Simulation summary

| Compound | Space group | System | Method | Result |
|---|---|---|---|---|
| BaTa2O6 | P4/mmm | on the lattice of SrTa2O6 | r²SCAN | lowest optical phonon at the zone centre (negative if imaginary) 68.24 cm⁻¹ |
| NaZr2SbTe2 | R-3m, No. 166 | - | BLYP | density of states within about 0.2 eV of the Fermi level 0.398 states/eV per atom |
| NaScGeBr3Cl3 | P1, No. 1 | - | GGA-PBEsol | calculated smallest direct gap 2.749 eV |
| BePbPAs | I2_12_12_1, No. 24 | - | GGA-PBEsol | density of states within about 0.2 eV of the Fermi level 0.049 states/eV per atom; shear modulus (Hill average) 38.16 GPa; Young's modulus (Hill average) 95.72 GPa; Poisson's ratio (Hill average) 0.254; longitudinal speed of sound in a polycrystal 4.336 km/s; transverse speed of sound in a polycrystal 2.489 km/s |